Computed values

Task: estimate the PET-MAD-S 1.6+D3(BJ) (machine-learned potential) result for rhombohedral KClF2 (R-3m).
Answer: elastic constant C11 31.48 GPa, elastic constant C12 15.18 GPa, elastic constant C13 17.34 GPa, elastic constant C33 27.80 GPa and elastic constant C44 -4.55 GPa

Task: estimate the GGA-PBEsol result for trigonal CsNaHgF6 (P312) (remark: doubtful: the cell is unstable against strain in DFT).
Answer: elastic constant C11 -68.40 GPa, elastic constant C12 114.3 GPa, elastic constant C13 13.87 GPa, elastic constant C33 23.85 GPa and elastic constant C44 5.47 GPa

Task: estimate the SevenNet-l3i5+D3(BJ) (machine-learned potential) result for rhombohedral MgSnSi2O6 (R3).
Answer: elastic constant C11 242.4 GPa, elastic constant C12 83.01 GPa, elastic constant C13 8.29 GPa, elastic constant C33 30.18 GPa and elastic constant C44 -4.05 GPa

Q: What does GGA-PBEsol give for rhombohedral Cs3GaF6 (R-3)?
A: The elastic constant C11 is 43.64 GPa, the elastic constant C12 is 31.31 GPa, the elastic constant C13 is 25.58 GPa, the elastic constant C33 is 46.06 GPa and the elastic constant C44 is 7.36 GPa.

Q: What does GGA-PBEsol give for tetragonal NiAsO4 (I4_1md) (remark: doubtful: the cell is unstable against strain in DFT)?
A: The elastic constant C11 is 380.6 GPa, the elastic constant C12 is 3.99 GPa, the elastic constant C13 is 169.8 GPa, the elastic constant C33 is 488.7 GPa and the elastic constant C44 is 121.2 GPa.

Q: What does EAM (force field) give for PdCu2Al (F-43m)?
A: The elastic constant C11 is 90.72 GPa, the elastic constant C12 is 114.4 GPa and the elastic constant C44 is 56.21 GPa.

Task: estimate the MACE-MPA-0 (machine-learned potential) result for tetragonal MgRu2Sn2 (P4/mbm).
Answer: elastic constant C11 133.9 GPa, elastic constant C12 159.8 GPa, elastic constant C13 105.3 GPa, elastic constant C33 197.1 GPa and elastic constant C44 53.25 GPa

Q: What does GGA-PBEsol give for tetragonal Rb2HgGeSe4 (I-4) (remark: doubtful: the cell is unstable against strain in DFT)?
A: The elastic constant C11 is 40.78 GPa, the elastic constant C12 is 27.69 GPa, the elastic constant C13 is 15.24 GPa, the elastic constant C33 is 21.59 GPa and the elastic constant C44 is 7.87 GPa.

Task: estimate the GGA-PBEsol result for rhombohedral Ti2Ir3Sn2 (R3m) (remark: doubtful: the cell is unstable against strain in DFT).
Answer: elastic constant C11 229.3 GPa, elastic constant C12 225.7 GPa, elastic constant C13 142.7 GPa, elastic constant C33 264.0 GPa and elastic constant C44 19.02 GPa

Q: What does PET-OMat-S (machine-learned potential) give for tetragonal MgAu5Cu4 (P4/mmm)?
A: The elastic constant C11 is 123.7 GPa, the elastic constant C12 is 123.9 GPa, the elastic constant C13 is 117.2 GPa, the elastic constant C33 is 130.2 GPa and the elastic constant C44 is 57.48 GPa.

Task: estimate the GGA-PBEsol result for tetragonal MgAg2GeO4 (I-4) (remark: doubtful: the cell is unstable against strain in DFT).
Answer: elastic constant C11 94.01 GPa, elastic constant C12 138.7 GPa, elastic constant C13 92.81 GPa, elastic constant C33 111.7 GPa and elastic constant C44 -22.20 GPa

Q: What does PET-MAD-S 1.6 (machine-learned potential) give for rock-salt lanthanum monotelluride?
A: The elastic constant C11 is 142.1 GPa, the elastic constant C12 is 17.78 GPa and the elastic constant C44 is -0.48 GPa.

Task: estimate the MACE-MPA-0 (machine-learned potential) result for tetragonal CaFeSn3 (I4mm).
Answer: elastic constant C11 93.90 GPa, elastic constant C12 21.94 GPa, elastic constant C13 42.93 GPa, elastic constant C33 82.15 GPa and elastic constant C44 -0.49 GPa

Task: estimate the GGA-PBEsol result for LaNbO4 (I41/a) (remark: doubtful: the cell is unstable against strain in DFT).
Answer: elastic constant C11 189.5 GPa, elastic constant C12 126.3 GPa, elastic constant C13 71.37 GPa, elastic constant C33 161.2 GPa and elastic constant C44 33.49 GPa

Task: estimate the PET-OMat-S (machine-learned potential) result for tetragonal BaRhB (P4/nmm).
Answer: elastic constant C11 128.6 GPa, elastic constant C12 30.24 GPa, elastic constant C13 -0.45 GPa, elastic constant C33 -0.39 GPa and elastic constant C44 0.30 GPa

Q: What does GGA-PBEsol give for TiIrZnGa (F-43m) (remark: doubtful: the cell is unstable against strain in DFT)?
A: The elastic constant C11 is 167.1 GPa, the elastic constant C12 is 192.6 GPa and the elastic constant C44 is 98.72 GPa.

Task: estimate the PET-OMat-S+D3(BJ) (machine-learned potential) result for tetragonal InGaSbAlAs4 (I-4).
Answer: elastic constant C11 55.23 GPa, elastic constant C12 47.57 GPa, elastic constant C13 47.01 GPa, elastic constant C33 82.45 GPa, elastic constant C44 -44.30 GPa and highest zone-centre vibration of the computed cell 316.0 cm⁻¹

Q: What does WC give for cubic Rb2MnI6 (Fm-3m)?
A: The elastic constant C11 is 16.63 GPa, the elastic constant C12 is 19.97 GPa, the elastic constant C44 is 10.69 GPa and the largest spin moment on one atom is 3.232 μB.

Q: What does MEAM (force field) give for tetragonal Mn3FeNi2 (P4/mmm)?
A: The elastic constant C11 is 117.8 GPa, the elastic constant C12 is 194.8 GPa, the elastic constant C13 is 140.8 GPa, the elastic constant C33 is 193.4 GPa and the elastic constant C44 is 94.71 GPa.

Q: What does PET-MAD-S 1.6+D3(BJ) (machine-learned potential) give for Ga3Al2SbN3As3 (P31m) (remark: doubtful: the cell is unstable against strain in DFT)?
A: The elastic constant C11 is 137.7 GPa, the elastic constant C12 is 34.14 GPa, the elastic constant C13 is 62.34 GPa, the elastic constant C33 is 194.5 GPa and the elastic constant C44 is -105.1 GPa.

Task: estimate the PET-OMat-S (machine-learned potential) result for rhombohedral CuMnNiGeO6 (R3) (remark: not the ground state).
Answer: elastic constant C11 279.3 GPa, elastic constant C12 162.6 GPa, elastic constant C13 106.5 GPa, elastic constant C33 248.8 GPa, elastic constant C44 9.83 GPa and highest zone-centre vibration of the computed cell 609.0 cm⁻¹

Task: estimate the PET-MAD-S 1.6 (machine-learned potential) result for In10Sn4Bi (I4/m).
Answer: elastic constant C11 38.40 GPa, elastic constant C12 34.98 GPa, elastic constant C13 41.18 GPa, elastic constant C33 55.37 GPa and elastic constant C44 -6.44 GPa

Task: estimate the MACE-MPA-0 (machine-learned potential) result for tetragonal La2Ni2O5 (P4_2/m).
Answer: elastic constant C11 153.7 GPa, elastic constant C12 123.1 GPa, elastic constant C13 46.40 GPa, elastic constant C33 247.9 GPa and elastic constant C44 26.08 GPa

Q: What does PET-OMat-S (machine-learned potential) give for rhombohedral TiTa3Nb2Ge3 (R3)?
A: The elastic constant C11 is 188.7 GPa, the elastic constant C12 is 105.4 GPa, the elastic constant C13 is 119.4 GPa, the elastic constant C33 is 235.1 GPa and the elastic constant C44 is 53.84 GPa.